First-principles data

mono-Br-terminated Si(100)-(2×1) (one Br bonded to each dimer atom), etch step (*Si)2SiBr2 → the surface without it + SiBr2(g) (SiBr2 leaving; once the site has reacted with 1 HBr), 1.18 nm² slab cell | RPBE//r2SCAN+rVV10 (remark: not checked against measurements; includes the strain of a crowded layer) | reaction energy excluding product desorption: 0.80 eV
gaseous IrCl2(NH2), name: amidodichloroiridium | PBE0-D3(BJ)//ωB97X-D3(BJ) (remark: not checked against measurements) | VIE: 8.54 eV | IP_ad: 8.47 eV | vertical electron affinity EA_v: 1.57 eV | EA_ad: 2.26 eV | vertical electron detachment energy of the anion: 2.68 eV
the reaction Ni(CH3N(CH3)CH2CHN(CH3)CH3)* → Ni* + CH3N(CH3)CH2CHN(CH3)CH3* on Ni-terminated δ-Ni2Si(100) (axes b < a < c) | r2SCAN+rVV10//rev-vdW-DF2 (remark: this method puts whole depositions too far uphill) | energy of reaction with all species adsorbed separately: 0.15 eV
Cd-doped wurtzite ZnO with Cd on 25% of cation sites, (0001) epitaxial film, +1% biaxial strain, alloy modeled by one Zn$_{36}$Cd$_{12}$O$_{48}$ SQS | LDA (remark: not checked against measurements; the gap is narrow, which makes responses unsure) | basal-plane static dielectric constant at fixed strain: 11.35 | clamped static relative permittivity along the c axis: 11.97